We ran HSE12s on the (110) surface of Mg3La4Ge (P4/mmm) (11.1 Å film) and found that its density of states within about 0.2 eV of the Fermi level is 0.711 states/eV per atom.

When a Sc₄AsTe₄(0 1 0) slab (C2/m) (8.0 Å film) is calculated with PBEsol, the density of states within about 0.2 eV of the Fermi level is 0.466 states/eV per atom.

We ran optB88-vdW on a (100)-oriented film of intermetallic SrScIn (about 7 Å thick (on the ordered crystal's own axes), with Sn for the outermost In) and found that its density of states within about 0.2 eV of the Fermi level is 1.021 states/eV per atom.

We ran mBEEF on the (11-20) surface of BaLa2Co (P-3m1) (8.1 Å film) and found that its density of states within about 0.2 eV of the Fermi level is 1.181 states/eV per atom.

We ran HSE12 on intermetallic IrNi₂ (I4/mmm) and found that its density of states within about 0.2 eV of the Fermi level is 0.686 states/eV per atom and its mean Fermi velocity is 5.623 10⁵ m/s.

We ran r2SCAN+SOC on an intermetallic Ag₆Al(0001) slab (R3̄) (11.6 Å film) and found that its density of states within about 0.2 eV of the Fermi level is 0.334 states/eV per atom.

When the (112̄0) surface plane of scandium molybdenum carbide ScMoC₂ (P6₃/mmc) (4.7 Å film) is calculated with HSE06, the density of states within about 0.2 eV of the Fermi level is 0.423 states/eV per atom.

We ran r2SCAN on an intermetallic Mg₃Y₃Pt₂Al(101̄0) slab (P6̄2m) (6.4 Å film) (remark: doubtful) and found that its density of states within about 0.2 eV of the Fermi level is 0.681 states/eV per atom.

We ran TM on the (1 0 0) surface plane of barium nickel silicide BaNiSi (P4/nmm) (6.0 Å film) and found that its density of states within about 0.2 eV of the Fermi level is 0.716 states/eV per atom.

We ran HISS on the (1 0 0) surface plane of scandium rhodium copper silicide ScRhCuSi₂ (I4̄m2) (3.8 Å film) and found that its density of states within about 0.2 eV of the Fermi level is 0.441 states/eV per atom.

When the (010) surface of Fe2NiB (Pnma) (9.8 Å film) is calculated with r2SCAN, the density of states within about 0.2 eV of the Fermi level is 0.588 states/eV per atom, the spin polarisation near the Fermi level is -46.26 % and the largest spin moment on one atom is 2.836 μB.

When intermetallic Ag₄Zn (C2/m) is calculated with r2SCAN, the density of states within about 0.2 eV of the Fermi level is 0.258 states/eV per atom.

When the (001) surface of Sc6Ag5Sn (Immm) (21.7 Å film) is calculated with vdW-DF2, the density of states within about 0.2 eV of the Fermi level is 1.152 states/eV per atom.

We ran HSE06 on an intermetallic Ti₂Nb₂In(0 1 0) slab (C2/m) (11.1 Å film) and found that its density of states within about 0.2 eV of the Fermi level is 0.849 states/eV per atom.

We ran r2SCAN on the (110) surface of TiVRuSn (F-43m) (4.4 Å film) and found that its density of states within about 0.2 eV of the Fermi level is 0.600 states/eV per atom, its spin polarisation near the Fermi level is 55.80 % and its largest spin moment on one atom is 2.386 μB.

We ran PBEsol on a (110)-oriented film of intermetallic CaPtZn₃ (about 10 Å thick ({112} on the underlying tetragonal axes)) and found that its density of states within about 0.2 eV of the Fermi level is 0.398 states/eV per atom.

When PtSeTe (P2₁/m) is calculated with PBEsol, the density of states within about 0.2 eV of the Fermi level is 0.351 states/eV per atom.

We ran PBEsol on an intermetallic ZrTa₅Nb₄(1 1 0) slab (P4/mmm) (9.3 Å film) and found that its density of states within about 0.2 eV of the Fermi level is 1.358 states/eV per atom.

When the samarium platinum silicide SmPtSi (I4₁md) is calculated with rev-vdW-DF2+U+SOC, the density of states within about 0.2 eV of the Fermi level is 1.181 states/eV per atom, the largest spin moment on one atom is 5.118 μB and the largest orbital moment on one atom, in size is 1.465 μB.

When the (112̄0) surface plane of lanthanum nickel oxide LaNiO₃ (R3̄c) (8.1 Å film) is calculated with AM05, the density of states within about 0.2 eV of the Fermi level is 0.615 states/eV per atom, the spin polarisation near the Fermi level is -28.91 % and the largest spin moment on one atom is 0.548 μB.

We ran r2SCAN+rVV10 on Fe₆Ge₂P (P6̄2m) and found that its density of states within about 0.2 eV of the Fermi level is 0.566 states/eV per atom, its spin polarisation near the Fermi level is -33.25 % and its largest spin moment on one atom is 2.604 μB.

When the (0001) surface plane of zirconium titanium germanide ZrTi₆Ge₄ (R3̄m) (14.0 Å film) is calculated with PBEsol, the density of states within about 0.2 eV of the Fermi level is 1.127 states/eV per atom.

We ran r2SCAN+D3(BJ) on the niobium tin sulfide NbSn₂S₆ (P3̄1m) and found that its density of states within about 0.2 eV of the Fermi level is 0.225 states/eV per atom.

When a Zr₈C₃N₂(1 1 0) slab (C2/m) (16.7 Å film) is calculated with LDA, the density of states within about 0.2 eV of the Fermi level is 0.640 states/eV per atom.